1. surface reaction CHC_ads → C2_ads + H_ads on Ru(0001) with 7.9 × 10¹⁴ cm⁻² of preadsorbed CO, slab area 1.02 × 10⁻¹⁴ cm² per cell: r2SCAN+rVV10//rev-vdW-DF2 (remark: the same calculation in rev-vdW-DF2 missed its lab check on clean surfaces' barriers) activation energy from the adsorbed reactant 1.70 eV, reverse barrier height, Eb,rev, from products at infinite separation on the surface 1.02 eV, ΔETS relative to the clean surface (gas-phase reference for both) 0.88 eV
2. clean AlN(000-1) 2x2, Al adatom model, reaction H2(g) → H* + H* (dissociative adsorption; H goes to the Al adatom and H to the N rest atom) at an adatom and the nearest rest atom (bare Al and bare N), slab model with a 1.00 nm² lateral cell: ωB97M-V//r2SCAN+rVV10 (remark: r2SCAN+rVV10 missed its lab check on barriers) barrier height referenced to the adsorbed state 0.58 eV, saddle-point energy relative to the separated reactants 0.36 eV, reverse barrier 3.07 eV
3. BaGe in Cmcm, axes c < a < b: r2SCAN + Boltzmann transport with electron-phonon scattering (remark: this method missed its lab check) ρph along the a axis at 295 K 70.5 μΩ cm, phonon-limited electrical resistivity along b at 295 K 333 μΩ cm, phonon-limited electrical resistivity along c at 295 K 35.6 μΩ cm, 295 K lattice-scattering resistivity ρph (harmonic mean over the three principal axes) 66.2 μΩ cm, carrier mean free path of the electrons at 295 K, as the ρλ product over the electron-phonon resistivity 9.85 nm
4. F on O's site in amorphous In-Ga oxide (In:Ga = 2:1), at an O site originally bonded to Ga at 1.87 Å, Ga at 1.92 Å, In at 2.24 Å, Fermi level at the conduction band minimum, against ½F2 and ½O2: DFT-r2SCAN (remark: a learned potential made the glass; not checked against measurements; one site in one model; may include the glass's own relaxation) E^f (q = +1) -1.65 eV
5. α-cristobalite SiO2 (101) with silanol number αOH = 4.9 nm⁻² (single silanols), C atom (in C4H15HfN2O3Si; bonded to 3 H and N; C-N 1.47 Å; one of 3 alike) of the adsorbed product of the step Hf-O-H* + SiH(NMe2)3 → Hf-O-SiH(NMe2)2* + HNMe2 (earlier: HfCl4 binds at O-H and loses Cl as HCl, then H2O replaces the grafted group's Cl with OH, releasing HCl (three times)), coverage 0.61 × 10¹⁴ cm⁻²: r2SCAN ΔSCF on r2SCAN+rVV10 geometries (remark: not checked against measurements; the product may have lower forms) C 1s core-level shift relative to C bonded to 3 H and N in gas-phase SiH(NMe2)3 0.64 eV, initial-state shift ΔE_init(C 1s) relative to C bonded to 3 H and N in a free SiH(NMe2)3 molecule 1.21 eV, final-state (screening) part of the C 1s shift (relative to C bonded to 3 H and N in gaseous SiH(NMe2)3) -0.57 eV
6. C2F5⁻ + CH3⁺ ion-pair channel of gas-phase CF3CF2CH3 under electron impact, parent molecule: 1,1,1,2,2-pentafluoropropane: B2GP-PLYP-D3(BJ)//ωB97X-D3(BJ) (remark: not checked against measurements) Eth (thermochemical, 0 K) 12.11 eV
7. amorphous mixed oxide of indium, gallium and zinc in the atomic proportions 2:1:1, In atom (bonded to 5 O; 3.95 Å from the defect) at interstitial H (charge -1; as H on metal; nearest metals Zn at 1.6 Å, In at 2.0 Å, In at 2.4 Å, Zn at 2.8 Å and Ga at 3.7 Å): DFT-r2SCAN (remark: such values missed their lab check, which had only other elements; a learned potential made the glass; usually not the lowest form at this charge; includes a lasting rearrangement of the glass; the sign means little, as η is near 1) ¹¹⁵In nuclear quadrupole coupling constant (C_Q) 166 MHz, electric-field-gradient (EFG) asymmetry η 0.97
8. gas-phase dissociation As(SiMe3)Cl2 → AsCl2 + SiMe3: r2SCAN-D4//ωB97X-D3(BJ) (remark: not checked against measurements) ΔE_diss(0 K) 2.56 eV
9. bare Cu(111), reaction Ru(EtCp)2 → Ru(EtCp)* + EtCp* (Ru(EtCp)2 = bis(ethylcyclopentadienyl)ruthenium) at a full inhibitor layer of acetic acid (bound by AcOH → C2H3O2* + ½ H2; 6.7 per nm²), less one molecule per cell,, 1.48 nm² cell: optB88-vdW//r2SCAN+rVV10 (remark: not checked against measurements; a product has no bond to the surface, and might desorb; the inhibitors move aside, over an unknown barrier) ΔEr for forming the adsorbed products from the non-interacting reactants 1.46 eV
10. Cl-terminated Si(100)-(2×1) (one Cl per dimer atom), Si atom (in SiH3; bonded to 3 H, and to Si of the surface) of reacted Si2H6 (split into ClH3Si (with Cl from the slab, with no bond to the surface) and SiH3 (on Si)), coverage 0.85 × 10¹⁴ cm⁻²: r2SCAN on r2SCAN+rVV10 geometries (remark: other products may be lower) ground-state QTAIM charge of Si 2.13 e, Bader charge of Si with the core hole (hole charge included) 0.86 e, Bader electron gain ΔN of the adsorbate in response to core ionization (overestimates the transferred charge) 1.04
11. monoclinic HfO2 in P21/c, no. 14, (N_i + N_i) complex, charge +2, at a 3-fold site of O, C1 symmetry, atom: one of the defect's two N, with 1 N, 1 O and 2 Hf as neighbours: DFT-r2SCAN highest local vibrational mode (LVM) frequency with only this atom allowed to move 1266 cm⁻¹, Einstein wavenumber along the intermediate principal axis (all other atoms fixed) 923 cm⁻¹, single-atom vibrational frequency in the softest direction with all other atoms frozen 497 cm⁻¹
12. amorphous Ta2O5 surface with an OH density of 4.7 nm⁻², reaction [C2H3O2]* + MoO2Cl2 → Cl* + [C2H3O2]MoO2Cl* at a full inhibitor layer of acetic acid (bound by AcOH + OH* → C2H3O2* + H2O; 3.9 per nm²), less one molecule per cell,, 1.27 nm² periodic slab, gas held at 10 Pa: transition-state theory on r2SCAN+rVV10 (remark: not checked against measurements; in the adsorbed product the ligand only bridges to the surface; one patch of a glass that a learned potential made; the product can fall back, so it assumes a further step that takes 1 s; the slab has a lower form; with estimated vibrations) base-10 logarithm of the per-site net rate in s⁻¹ at 250 °C, assuming no competing reactions -5.1, base-10 logarithm of the per-site net rate in s⁻¹ at 400 °C, assuming no competing reactions -4.9, base-10 logarithm of the per-site net rate in s⁻¹ at 550 °C, assuming no competing reactions -6.5
13. amorphous InGaZnO4 of low density (5.53 g/cm³), Ga atom (neighbours O at 1.83, 1.92 and 1.92 Å; H at 1.53 Å; nearest metal Ga at 2.73 Å; 1.53 Å from the defect) at interstitial H (charge -1; as H on metal; nearest metals Ga at 1.5 Å, Ga at 2.5 Å, Zn at 2.8 Å, Ga at 3.3 Å and Ga at 3.4 Å): DFT-r2SCAN (remark: such values missed their lab check; a learned potential made the glass; usually not the lowest form at this charge; includes a lasting rearrangement of the glass) ⁷¹Ga C_Q 29.3 MHz, electric-field-gradient (EFG) asymmetry η 0.86
14. LaF3 surface with (0001) orientation, reaction La* + CH3CN(g) → La(CH3CN)* at a top La atom (originally bonded to 9 F), periodic surface cell, 1.33 nm² in area: HSE06-D3(BJ)//r2SCAN+rVV10 (remark: not checked against measurements) energy of reaction for ligand uptake -0.67 eV
15. an isolated pair of neutral He and Br atoms, lowest electronic state found, spin-unrestricted: scalar-relativistic r2SCAN excess of α over β electrons at an interatomic distance of 0.07 Å 1, excess of α over β electrons at an interatomic distance of 0.1 Å 1, excess of α over β electrons at an interatomic distance of 0.125 Å 1, excess of α over β electrons at an interatomic distance of 0.15 Å 1, excess of α over β electrons at an interatomic distance of 0.2 Å 1, excess of α over β electrons at an interatomic distance of 0.25 Å 1
16. Ti(N(CH3)2)3Cp adsorbed on Al-terminated γ-TiAl(110): r2SCAN+rVV10//rev-vdW-DF2 (remark: the same calculation in rev-vdW-DF2 missed its lab check on binding energies; the slab's lower magnetic state isn't used) G_ads (harmonic), 10 Pa, 200 °C 0.51 eV, G_ads (harmonic), 10 Pa, 300 °C 0.84 eV, G_ads (harmonic), 10 Pa, 400 °C 1.16 eV
17. amorphous Ga-Zn mixed oxide with a molar Ga-to-Zn ratio of 1:1, Ga atom (neighbours O at 1.80, 1.84, 1.87 and 1.87 Å; nearest metal Zn at 2.93 Å; 4.58 Å from the defect) at an O vacancy (charge +1; the missing O was bonded to 2 Ga and 1 Zn; nearest metals Ga at 1.8 Å, Zn at 2.5 Å, Ga at 2.7 Å, Zn at 3.6 Å and Ga at 3.7 Å): DFT-r2SCAN (remark: a learned potential made the glass; this form is never the stable one in HSE06) l = 0 component of the spin population in the atom's PAW augmentation sphere 0.004 electrons, p-orbital spin population in the atom's PAW sphere 0.004 electrons, local d spin magnetization in the PAW sphere 0.001 electrons
18. (0001) face of SiC (4H polytype) bearing one OH per uppermost Si atom, N atom (in C8H25HfN4; bonded to 2 C and Hf) of reacted Hf(NMe2)4 (turned into C8H25HfN4 (with H from the slab, on O)), coverage 1.02 × 10¹⁴ cm⁻²: HSE06 ΔSCF on r2SCAN+rVV10 geometries (remark: its lab check passed, but had no case like this; an idealized termination; other products may be lower) N 1s BE (vs. E_vac of the adsorbate-free surface, one-point calibration to experiment) 402.36 eV
19. bare Mo(110) surface, Cl atom (in Cl4W; bonded to W, and to 3 Mo of the surface) of the adsorbed product of the step WCl5 → WCl4* + Cl*, coverage 0.89 × 10¹⁴ cm⁻²: r2SCAN ΔSCF on r2SCAN+rVV10 geometries (remark: its lab check passed, but had no case like this; the product may have lower forms) binding energy Eb of the chlorine 2p3/2 level with respect to the Fermi energy after calibration to one experimental line 199.51 eV
20. peracetic acid oxidation of the Ge-H bond of the germanium model cluster Ge(GeH3)2F-H in water, 3 extra explicit H2O, [etchant] = 1 M, multistep oxidation pathway: PBE0-D3(BJ)/SMD//B3LYP-D4 (remark: this method missed its lab check) G_rel of the reactant complex (RC) at 25 °C, with the infinitely separated reactants set to zero 23.0 kJ/mol, ΔG(INT) vs. separated reactants (adduct, 25 °C) 25.9 kJ/mol, Gibbs energy of the second transition state relative to the separated reactants (Ge-O forms, H-O forms, Ge-H breaks, Ge-O breaks and O-O breaks, 25 °C) 99.1 kJ/mol, ΔG of the product complex vs. separated reactants (25 °C) -362.8 kJ/mol
21. AlAs, H_As, zero net charge, vacancy-interstitial-type complex with hydrogen off-center, concentration 1x10^20 cm^-3: HSE06 (partly with r2SCAN force constants) + T-matrix and Boltzmann transport (remark: the same calculation in r2SCAN missed its lab check) mean phonon-defect scattering rate at 0.5 THz (force-constant perturbation only) 0.069 ns⁻¹, mean phonon-defect scattering rate at 1 THz (force-constant perturbation only) 1.7 ns⁻¹, mean phonon-defect scattering rate at 1.5 THz (force-constant perturbation only) 34 ns⁻¹, mean phonon-defect scattering rate at 2 THz (force-constant perturbation only) 160 ns⁻¹, mean phonon-defect scattering rate at 3 THz (force-constant perturbation only) 74 ns⁻¹, mean phonon-defect scattering rate at 4 THz (force-constant perturbation only) 89 ns⁻¹
22. Hf adsorbed on free-standing single-layer 2H-WS2: r2SCAN+rVV10 (remark: the same atoms are lower as another defect; not checked against measurements) formation energy in the 0 charge state from hcp Hf 4.50 eV
23. bismuth-doped SnO2 (P42/mnm) with [Bi_Sn] = 5.7×10²⁰ cm⁻³ (2.08% of that sublattice), neutral dopants in a periodic supercell, undoped r2SCAN lattice parameters, without SOC: TASK on r2SCAN geometries (remark: not checked against measurements) calculated average position of the spin-majority impurity-derived gap band with respect to the valence band top 1.60 eV, calculated lower edge of the majority-spin in-gap impurity band relative to the VBM 1.50 eV, calculated height of the majority-spin in-gap dopant band top above the VB edge 1.62 eV, degree of filling of the spin-majority impurity band in the forbidden gap 100 %, proportion of the impurity-induced majority-spin gap states residing on bismuth 32 %, fraction of the majority-spin in-gap impurity band localized on the nearest neighbors of Bi 50 %
24. free-standing (-111) slab of monoclinic (P21/c) Hf0.5Zr0.5O2 with 2 cation layers, Hf and Zr ordered in alternating planes, 4 × (O → 2 F) per face per 44 Å² surface cell: r2SCAN+rVV10 (remark: not checked against measurements; it may have no barrier to the lower form; only metastable) average Bader charge per cation in cation layer 1 from the higher-E_vac surface 2.74 e, average Bader charge per cation in cation layer 2 from the higher-E_vac surface 2.74 e
25. CH3CH(a) → CH2CH(a) + H(a) on the Si-terminated (111) face of TiSi2, Strukturbericht C54: r2SCAN+rVV10//rev-vdW-DF2 (remark: not checked against measurements) ΔE of reaction with adsorbates at infinite separation -0.04 eV
26. amorphous In-Ga-Zn oxide (In:Ga:Zn = 2:3:1), O atom (bonded to 3 Ga; 3.93 Å from the defect) at interstitial H (charge -1; as a hydroxyl; nearest metals Zn at 2.5 Å, Ga at 2.5 Å, Ga at 2.6 Å, Ga at 2.8 Å and Ga at 3.2 Å): DFT-r2SCAN (remark: not checked against measurements; a learned potential made the glass; metals trap two of the electrons, and in HSE06 such forms are almost never as stable as charge +1; without the cell's charged background, about 0.2 eV higher per unit of positive charge; with the core hole its sign may differ) O 1s XPS binding energy shift (initial-state approximation) referenced to the mean of all O sites in the defect-free film 0.44 eV, change in the atom's initial-state O 1s binding energy on introducing the defect -0.21 eV
27. electron-attachment-induced CO loss from gas-phase FeF2(CO)2 giving FeF2(CO)⁻: r2SCAN-D4//ωB97X-D3(BJ) (remark: not checked against measurements) Eth (thermochemical, 0 K) -1.44 eV
28. β-N4Si3, Mg_Si, charge -2, Cs symmetry, local vibrational mode: the 2nd highest of 3, mostly of atoms other than the defect's Mg: DFT-r2SCAN harmonic frequency 1199 cm⁻¹
29. amorphous Al2O3 surface with an OH density of 7.2 nm⁻², reaction [C4H12NSi]* + Mo(MeCp)(CO)2(NO) → [C4H12NSi]Mo(MeCp)(CO)(NO)* + CO (Mo(MeCp)(CO)2(NO) = dicarbonyl(methylcyclopentadienyl)(nitrosyl)molybdenum) at a full inhibitor layer of bis(dimethylamino)dimethylsilane (bound by SiMe2(NMe2)2 + H* → SiC4H12N* + C2H7N; 1.8 per nm²), 1.11 nm² periodic slab, gas held at 10 Pa: transition-state theory on r2SCAN+rVV10 (remark: not checked against measurements; one patch of a glass that a learned potential made; the slab has a lower form; with estimated vibrations) Arrhenius activation energy for product desorption into the gas phase at 250 °C 0.10 eV, base-10 logarithm of the Arrhenius A factor for release of the gaseous product from the surface, in s⁻¹, at 250 °C 13.8, common logarithm of k_des in s⁻¹ for the volatile product at 250 °C 12.8
30. amorphous In-Zn oxide (In:Zn = 1:1), Zn atom (bonded to 4 O; 2.01 Å from the defect) at an O vacancy (charge +2; the missing O was bonded to 1 In and 3 Zn; nearest metals Zn at 2.0 Å, Zn at 2.2 Å, Zn at 2.5 Å, In at 2.6 Å and Zn at 3.4 Å): DFT-r2SCAN (remark: such values missed their lab check; a learned potential made the glass) ⁶⁷Zn C_Q -21.0 MHz, electric-field-gradient (EFG) asymmetry η 0.22
31. amorphous In2O3 (a-In2O3), O atom (bonded to 4 In; 2.22 Å from the defect) at interstitial H (charge -1; as a hydroxyl; nearest metals In at 2.5 Å, In at 2.5 Å, In at 2.6 Å, In at 2.8 Å and In at 2.8 Å): DFT-r2SCAN (remark: not checked against measurements; a learned potential made the glass; it may ionize in a larger cell; metals trap two of the electrons, and in HSE06 such forms are almost never as stable as charge +1; includes a lasting rearrangement of the glass; without the cell's charged background, about 0.2 eV higher per unit of positive charge; with the core hole its sign may differ) O 1s XPS binding energy shift (initial-state approximation) referenced to the mean of all O sites in the defect-free film 0.14 eV, change in the atom's initial-state O 1s binding energy on introducing the defect -0.11 eV
32. bare Ir(111) surface, C atom (in CH3Ga; bonded to 3 H and Ga) of reacted GaMe3 (split into CH3Ga (on Ir) and 2 × CH3 (on Ir)), coverage 0.98 × 10¹⁴ cm⁻²: r2SCAN on r2SCAN+rVV10 geometries (remark: other products may be lower) ground-state QTAIM charge of C -0.42 e, Bader charge of C with the core hole (hole charge included) -1.20 e, Bader electron gain ΔN of the adsorbate in response to core ionization (overestimates the transferred charge) 0.79